Co2Si [Pnma], randomly placed Co vacancies, 6.2 per 100 lattice sites, or 9% of the Co sites, begun with parallel moments | GGA-PBEsol (remark: any ferromagnetism of this host is weak, and may not be real) | magnetic moment magnitude averaged over atoms 0.10 μB | maximum absolute atomic magnetic moment 0.51 μB